Formula & Space group & Case & Method & Remark & Result \\
\hline
RuBaO$_{4}$ & P2$_{1}$/c, No. 14 & - & DFT-HSE06 & - & theoretical band gap 2.5 eV \\
CsKMg2H2F4 & Pmmm & - & r²SCAN+rVV10 & - & density 3.63 g/cm³; energy above competing phases 55 meV/atom; cohesive energy 3.83 eV/atom \\
HgGaAlGeAs4 & I-4 & (102) surface & DFT-r2SCAN & - & surface energy 0.6 J/m² \\
pyrochlore lanthanum hafnate & Fd$\bar{3}$m, No. 227 & temperature: 300 & DFT-r2SCAN & - & lattice thermal conductivity in its best direction at 300 K by the Boltzmann equation in r2SCAN 3.15 W/(m K); mean lattice thermal conductivity with one isotope of each element at 300 K by the Boltzmann equation in r2SCAN 3.15 W/(m K); share of the heat-carrying phonons' scattering that is by four-phonon collisions at 300 K by the Boltzmann equation in r2SCAN 13.5 %; free path beyond which half of the heat is carried at 300 K by the Boltzmann equation in r2SCAN 28.0 nm; lattice thermal conductivity along a at 300 K by the Boltzmann equation in r2SCAN 3.15 W/(m K); lattice thermal conductivity along b at 300 K by the Boltzmann equation in r2SCAN 3.15 W/(m K) \\
Ag2CdSnTe4 & Pc & - & DFT-HSE06 & - & theoretical least direct gap 0.85 eV \\
AlKTe$_{2}$ & I4/mcm, No. 140 & - & r²SCAN+rVV10 & - & bulk modulus 24 GPa \\
Ho$_{4}$Sb$_{3}$(211) & I$\bar{4}$3d, No. 220 & - & r²SCAN+rVV10 & - & surface energy 1.3 J/m² \\
TaBi$_{2}$YBa$_{4}$O$_{12}$ & P2/m, No. 10 & - & an optimally tuned hybrid with spin-orbit coupling & - & theoretical band gap 2.1 eV \\
PdBa$_{4}$As$_{2}$ & I$\bar{4}$2d, No. 122 & temperature: 300 & derived from AMSET without the carriers' screening of phonons (r²SCAN's bands fitted to HSE06's, with spin-orbit coupling), and from the phonons' Boltzmann equation (r²SCAN+rVV10) & - & peak figure of merit with electrons at 600 K for the lattice scaled from 300 K 0.76 \\
Al$_{2}$Zr$_{4}$C$_{5}$ & P$\bar{3}$m1, No. 164 & - & r²SCAN with the coupling to phonons & - & Sommerfeld coefficient γ in r2SCAN 16.19 mJ/(mol K²) \\
SnCs$_{2}$Ge(112) & I$\bar{4}$c2, No. 120 & - & DFT-r2SCAN & - & surface energy 0.2 J/m² \\
Ti$_{4}$N$_{3}$ & Cmmm, No. 65 & - & DFT-r2SCAN & - & phonon-limited resistivity at 300 K along the best direction in r2SCAN 26.62 μΩ cm; ratio of the highest to the lowest resistivity by direction in r2SCAN 1.32; phonon-limited resistivity at 77 K by Ziman's formula in r2SCAN 1.75 μΩ cm; rise of the phonon-limited resistivity with temperature at 300 K in r2SCAN 0.463 % per K; Drude lifetime of the electrons at 300 K in r2SCAN 9.9 fs; plasma energy in r2SCAN 4.07 eV \\
Sc3NbN4 & Pm-3m & - & DFT-r2SCAN & - & theoretical band gap 0.0 eV \\
Zr$_{3}$CrSc$_{3}$MgN$_{8}$ & P2/m, No. 10 & - & DFT-r2SCAN & the magnetic order is undecided & magnetic moment 0.0 μB per atom \\
Cu$_{3}$Mn & P4/mmm, No. 123 & - & DFT-r2SCAN & - & resistivity times mean free path 11.9 10⁻¹⁶ Ω m²; resistivity times mean free path, along the best axis 9.3 10⁻¹⁶ Ω m²; resistivity times mean free path, along the worst axis 27.9 10⁻¹⁶ Ω m²; spin polarisation of the current, negative for the minority spin 0.00 % \\
Ta5VRe4 & P4/mmm & - & DFT-PBEsol & - & formation energy -0.3 eV per atom \\
Sn$_{4}$InSb$_{7}$ & P2$_{1}$/m, No. 11 & - & r²SCAN+rVV10 & - & shear modulus 25 GPa; Young's modulus 63 GPa \\
Hf$_{3}$NdS$_{6}$(011) & Cmcm, No. 63 & - & r²SCAN+rVV10 & - & work function 4.2 eV \\
ThCrLu$_{2}$O$_{8}$ & P$\bar{4}$2m, No. 111 & - & DFT-HSE06 & - & theoretical least direct gap 3.59 eV \\
Sn$_{6}$Zn$_{7}$Cs$_{4}$Sb$_{10}$(12$\bar{3}$2) & R3c, No. 161 & - & DFT-r2SCAN & may be polar & surface energy 0.4 J/m² \\
Cu$_{4}$Ge$_{2}$HI$_{4}$Br & P$\bar{3}$m1, No. 164 & - & r²SCAN with independent particles and HSE06's gap & - & spread of the onset of absorption between polarisations 1.67 eV; electronic permittivity by independent particles 6.30; limiting solar efficiency of a film 500 nm thick 32.5 %; absorption coefficient at 589 nm 3.23 per μm \\
(OF2)(CF4) & Cmc21 & - & HSE06+D3 & - & theoretical band gap 6.5 eV \\
Ga$_{2}$Bi$_{7}$O$_{11}$ & Cc, No. 9 & - & DFT-r2SCAN & - & least plasma energy over polarisations 0.04 eV; ratio of the second-greatest to the greatest of the three principal plasma energies 0.99; share of sunlight that a flat surface absorbs 72 %; transmittance of daylight through a film 200 nm thick 4 %; plasmonic quality −ε1/ε2 at 555 nm 0.00; reflectance at 555 nm 24 % \\
BaHo$_2$PdO$_5$ & P4/mbm, #127 & - & DFT-HSE06 & 4f levels left out & theoretical band gap 3.9 eV \\
Hf$_{7}$CeO$_{16}$ & P1, No. 1 & - & DFT-r2SCAN & - & density 9.92 g/cm³; energy above competing phases 44 meV/atom; cohesive energy 7.66 eV/atom \\
W$_{4}$Ta$_{5}$B$_{2}$(111) & Cmmm, No. 65 & - & DFT-r2SCAN & - & work function 4.7 eV \\
MoKOCl$_{5}$(11$\bar{1}$) & C2/m, No. 12 & - & r²SCAN+rVV10 & - & surface energy 0.1 J/m² \\
2H-tungsten ditelluride & P6$_{3}$/mmc, No. 194 & temperature: 300 & derived from AMSET without the carriers' screening of phonons (r²SCAN's bands fitted to HSE06's, with spin-orbit coupling), and from the phonons' Boltzmann equation (r²SCAN+D4) & - & peak figure of merit with electrons at 600 K for the lattice scaled from 300 K 0.79 \\
Be$_{2}$GeS$_{4}$ & I$\bar{4}$, No. 82 & - & DFT-r2SCAN & - & reflectance at 58.4 nm by TDDFT 16.7 %; reflectance at 30.4 nm by TDDFT 0.29 %; depth of absorption at 58.4 nm by TDDFT 15.5 nm; depth of absorption at 30.4 nm by TDDFT 157.2 nm; depth of absorption at 30.4 nm over that at 58.4 nm 10.1 \\
Sn$_{4}$Ti$_{9}$O$_{26}$ & C2/m, No. 12 & gap: HSE06, wavelength: 589, thickness: 500 & an independent-particle absorption spectrum (r²SCAN, shifted to HSE06's gap) & - & theoretical height of the onset of absorption above the band gap 0.54 eV; refractive index at 589 nm 2.22; birefringence at 589 nm 0.297 \\
LiAgGa2Te4 & I-42m & - & r²SCAN+rVV10 & - & shear modulus 16 GPa; Young's modulus 41 GPa \\
Au$_{8}$Si$_{3}$ & Ibam, No. 72 & start: r²SCAN & G₀W₀@r²SCAN & - & lifetime of electrons at 2 eV by G0W0 11.3 fs; inelastic mean free path of electrons at 2 eV by G0W0 6.6 nm; lifetime of holes at 2 eV by G0W0 14.2 fs; inelastic mean free path of holes at 2 eV by G0W0 5.0 nm; inelastic mean free path of electrons at 5 eV by G0W0 1.7 nm \\